When a surface Zn atom (bonded to 4 O; 1.3 Å below the adsorbate-free surface's top heavy atom; one of 3 alike) beside the adsorbed product of the step O-H* + InEt3 → O-InEt2* + C2H6 on hydroxylated (0001) surface of wurtzite ZnO with 5.6 bridging OH groups per nm² (coverage 0.92 per nm²) is calculated with r2SCAN ΔSCF on r2SCAN+rVV10 geometries (remark: its lab check passed, but had no case like this; the slab has an unscreened polarization field; the slab's own field lowers the top's lines by roughly 0.2 eV against the substrate's; its calibration, in a metal, may not carry over; the product may have lower forms), the core-level Zn 2p3/2 binding energy (from the vacuum level of the adsorbate-free surface, calibrated to one measured line) is 1024.64 eV.